Simulation summary

1. free pair of neutral magnesium and manganese atoms, sign convention: + for a positive Mn end, state: lowest found: scalar-relativistic r2SCAN electric dipole moment at an internuclear distance of 2.8 Å -0.62 D, electric dipole moment at an internuclear distance of 3 Å -0.35 D
2. crystalline SiGe (F-43m) containing 6.25 P_Si impurities per hundred Si sites (1.5×10²¹ cm⁻³), ordered alloy phase, periodic dopants in the neutral charge state, undoped r2SCAN lattice vectors, spin-orbit effects omitted: HSE06 on r2SCAN geometries (remark: this method missed its lab check) rigid-band conductivity effective mass of the pure host at the same free-electron density 0.380 m_0, unscreened plasmon energy of the undoped host at matched electron density in the rigid-band approximation (RBA) 2.31 eV